Computed values

Formula, Case, Method, Remark, Maximum xenon penetration past the outermost surface atom (negative if short of it) [Å], Distance of closest approach between the projectile and any Pt atom [Å], Largest kinetic energy acquired by a recoiling Pt atom of the target [eV]
pristine Pt(111), "one impact of a neutral 4 eV Xe atom, projectile launched 45° from the normal, aimed to miss one top-layer platinum atom by 1.63 Å and another by 1.95 Å, 0 K substrate", r2SCAN molecular dynamics, "one trajectory, not a mean", -1.93, 2.44, 0.30